The initial uptake of tetraisopropoxohafnium with no inhibitor on bare Cu(111) versus amorphous SiO2 with 4.1 OH per nm² (precursor at 10 Pa) was studied in transition-state theory on rev-vdW-DF2//r²SCAN+rVV10 (no better than guessing on published processes) (remark: this method missed its lab check on sticking probabilities; first steps on ideal surfaces, not a film's selectivity; one patch of a glass that a learned potential made; the limits are for a further step that takes 1 s or no time; the slab has a lower form; this approach missed its lab check on selectivity; uptake on Cu(111) may be too high), where its lower limit of log10 of the uptake-rate ratio Cu(111)/SiO2 at 150 °C equals -1.2, its lower limit of log10 of the uptake-rate ratio Cu(111)/SiO2 at 250 °C equals -2.4 and its lower limit of log10 of the uptake-rate ratio Cu(111)/SiO2 at 350 °C equals -3.0.